Computed values

At the r2SCAN+rVV10 level, a shorted capacitor of wurtzite Al0.67Sc0.33N (0001) between Rh-ended RhAl(001) electrodes (8 cation planes thick, ordered alloy with zigzag chains of the rarer cation, CsCl-type RhAl strained to fit the film, abrupt single-domain model, polarized from bottom to top, with one N moved from the film's outermost layer into the electrode at the bottom interface, one per 83 Å², neutral cell, planes counted from the interface that the polarization points away from) (remark: not checked against measurements; the electrode is strained by up to 5.3%) shows an average cation Bader charge in cation layer 1 of 2.15 e, an average cation Bader charge in cation layer 2 of 2.23 e, an average cation Bader charge in cation layer 3 of 2.23 e, an average cation Bader charge in cation layer 4 of 2.22 e, an average cation Bader charge in cation layer 5 of 2.23 e and an average cation Bader charge in cation layer 6 of 2.22 e. At the r2SCAN+rVV10 level, a shorted capacitor of polar (Pca21) Hf0.5Zr0.5O2 (001) between W(110) electrodes (8 cation planes thick, ordered alloy, bcc W strained to fit the film, abrupt single-domain model, polarization counted from cubic fluorite, with Ru in place of the metal of the electrode's first plane at its top interface, polarized away from the top interface, planes counted from the interface that the polarization points away from) (remark: not checked against measurements) shows an average cation Bader charge in cation layer 1 of 2.55 e, an average cation Bader charge in cation layer 2 of 2.67 e, an average cation Bader charge in cation layer 3 of 2.67 e, an average cation Bader charge in cation layer 4 of 2.67 e, an average cation Bader charge in cation layer 5 of 2.67 e and an average cation Bader charge in cation layer 6 of 2.67 e. According to r2SCAN+rVV10, a polar Pca2_1 Hf₀.₅Zr₀.₅O₂(001) slab between the (111) faces of two silver electrodes shorted together (8 cation planes thick, ordered alloy, fcc Ag strained to fit the film, abrupt single-domain model, polarization counted from cubic fluorite, polarized from bottom to top, with one O moved from the film's outermost layer into the electrode at the bottom interface, one per 79 Å², neutral cell, planes counted from the interface that the polarization points away from) (remark: not checked against measurements) has an average cation Bader charge in cation layer 1 of 2.54 e, an average cation Bader charge in cation layer 2 of 2.66 e, an average cation Bader charge in cation layer 3 of 2.67 e, an average cation Bader charge in cation layer 4 of 2.67 e, an average cation Bader charge in cation layer 5 of 2.67 e and an average cation Bader charge in cation layer 6 of 2.67 e. At the r2SCAN+rVV10 level, a shorted capacitor of wurtzite AlN (0001) on Pt(111) and under Ti-ended TiN(111) (8 cation planes thick, fcc Pt and rock-salt TiN strained to fit the film, abrupt single-domain model, polarized toward the top interface, planes counted from the interface that the polarization points away from) (remark: not checked against measurements; an electrode reconstructed) shows an average cation Bader charge in cation layer 1 of 2.40 e, an average cation Bader charge in cation layer 2 of 2.40 e, an average cation Bader charge in cation layer 3 of 2.40 e, an average cation Bader charge in cation layer 4 of 2.40 e, an average cation Bader charge in cation layer 5 of 2.40 e and an average cation Bader charge in cation layer 6 of 2.40 e. According to r2SCAN+rVV10, an IrAl(110)/FE-HfO₂(001) (Pca2_1)/IrAl(110) junction at zero bias (short circuit) (8 cation planes thick, CsCl-type IrAl strained to fit the film, abrupt single-domain model, polarization counted from cubic fluorite, polarized from bottom to top, with one O moved from the film's outermost layer into the electrode at the bottom interface, one per 79 Å², neutral cell, planes counted from the interface that the polarization points away from) (remark: not checked against measurements) has an average cation Bader charge in cation layer 1 of 2.50 e, an average cation Bader charge in cation layer 2 of 2.66 e, an average cation Bader charge in cation layer 3 of 2.65 e, an average cation Bader charge in cation layer 4 of 2.65 e, an average cation Bader charge in cation layer 5 of 2.66 e and an average cation Bader charge in cation layer 6 of 2.66 e. According to r2SCAN+rVV10, a shorted capacitor of polar (Pca21) ZrO2 (001) on Ti-ended TiN(111) and under Mo(110) (8 cation planes thick, rock-salt TiN and bcc Mo strained to fit the film, abrupt single-domain model, polarization counted from cubic fluorite, polarized away from the top interface, planes counted from the interface that the polarization points away from) (remark: not checked against measurements) has an average cation Bader charge in cation layer 1 of 2.42 e, an average cation Bader charge in cation layer 2 of 2.68 e, an average cation Bader charge in cation layer 3 of 2.68 e, an average cation Bader charge in cation layer 4 of 2.68 e, an average cation Bader charge in cation layer 5 of 2.68 e and an average cation Bader charge in cation layer 6 of 2.68 e. At the r2SCAN+rVV10 level, a shorted capacitor of polar (Pca21) Hf0.5Zr0.5O2 (001) between Si-ended CoSi2(001) electrodes (8 cation planes thick, ordered alloy, fluorite-type CoSi2 strained to fit the film, abrupt single-domain model, polarization counted from cubic fluorite, with 1/2 O added and 1/2 H added for each outermost cation at its top interface, polarized toward the top interface, planes counted from the interface that the polarization points away from) (remark: not checked against measurements; the electrode is strained by up to 5.1%; an electrode reconstructed) shows an average cation Bader charge in cation layer 1 of 2.57 e, an average cation Bader charge in cation layer 2 of 2.67 e, an average cation Bader charge in cation layer 3 of 2.67 e, an average cation Bader charge in cation layer 4 of 2.67 e, an average cation Bader charge in cation layer 5 of 2.67 e and an average cation Bader charge in cation layer 6 of 2.67 e. At the r2SCAN+rVV10 level, a shorted MIM capacitor with a wurtzite AlN(0001) dielectric and Pt(111) electrodes (8 cation planes thick, fcc Pt strained to fit the film, abrupt single-domain model, with 1/3 H added for each outermost cation at its top interface, polarized away from the top interface, planes counted from the interface that the polarization points away from) (remark: not checked against measurements; an electrode reconstructed) shows an average cation Bader charge in cation layer 1 of 2.40 e, an average cation Bader charge in cation layer 2 of 2.40 e, an average cation Bader charge in cation layer 3 of 2.40 e, an average cation Bader charge in cation layer 4 of 2.40 e, an average cation Bader charge in cation layer 5 of 2.40 e and an average cation Bader charge in cation layer 6 of 2.40 e. At the r2SCAN+rVV10 level, ferroelectric orthorhombic (Pca2_1) Hf₀.₅Zr₀.₅O₂(111) sandwiched between short-circuited Rh(111) electrodes (6 cation planes thick, ordered alloy, fcc Rh strained to fit the film, abrupt single-domain model, polarization counted from cubic fluorite, with 1/2 F added for each outermost cation at its top interface, polarized away from the top interface, planes counted from the interface that the polarization points away from) (remark: not checked against measurements) shows an average cation Bader charge in cation layer 1 of 2.67 e, an average cation Bader charge in cation layer 2 of 2.67 e, an average cation Bader charge in cation layer 3 of 2.67 e, an average cation Bader charge in cation layer 4 of 2.67 e, an average cation Bader charge in cation layer 5 of 2.67 e and an average cation Bader charge in cation layer 6 of 2.54 e. According to r2SCAN+rVV10, t-ZrO₂(100) (space group P42/nmc) between N-terminated TiN(111) electrodes in short circuit (8 cation planes thick, clamped to the polar phase's lattice, pseudocubic indices, fourfold axis in the plane along the polar phase's long axis, rock-salt TiN strained to fit the film, abrupt single-domain model, planes counted from an interface, mean of both sides) (remark: not checked against measurements; an electrode reconstructed) has an average cation Bader charge in cation layer 1 of 2.60 e, an average cation Bader charge in cation layer 2 of 2.66 e, an average cation Bader charge in cation layer 3 of 2.69 e and an average cation Bader charge in cation layer 4 of 2.68 e.